Computed values

r²SCAN+rVV10 predicts that ZrTeS2 [P21/m] (remark: may be too low, without LO-TO splitting) has a phonon cutoff frequency of 386 cm-1.